First-principles data

## 6-fold site of α-AlF₃(011̄2), reaction Al* + 3 F* + 2 SiI4(g) → Al vacancy + AlFI2(g) + 2 SiFI3(g) at a top Al atom (originally bonded to 6 F), in-plane supercell area: 1.92 nm2
r2SCAN+rVV10 results
remark: this method missed its lab check on which materials etch
overall reaction energy per atom removed: 5.26 eV

## glassy ZrF₄, reaction Zr* + 4 F* + C2H6(g) → Zr vacancy + ZrF3(C2H5)(g) + HF(g) at a top Zr atom (originally bonded to 6 F), in-plane supercell area: 1.39 nm2
rev-vdW-DF2//r2SCAN+rVV10 results
remark: r2SCAN+rVV10 missed its lab check on which materials etch; one site of one small amorphous model
overall reaction energy per atom removed: 4.77 eV